DFT results

When NbAl in P4/mmm is calculated with r²SCAN, the magnitude of C_Q(Al) is 9.39 MHz and the highest-frequency Al NQR line is 2.82 MHz.

When LaTiTeO6 in P312 is calculated with r²SCAN, the magnitude of the Ti spin magnetic moment with spin-orbit coupling is 0.20 Bohr magnetons.

When Na3Ni2PtO6 in C2/m is calculated with r2SCAN+U, the Ni 3d PDOS at E_F (states/eV/Ni atom) is 0.47, the Pt 5d PDOS at E_F (states/eV/Pt atom) is 1.35 and the O 2p PDOS at E_F (states/eV/O atom) is 0.69.

We ran r2SCAN+U+rVV10 on Hg3MoTe2F6 in C2/m and found that its magnitude of the Mo spin magnetic moment with spin-orbit coupling is 1.09 Bohr magnetons and its total spin moment M_spin with spin–orbit coupling (SOC) is 2.00 μB per formula unit.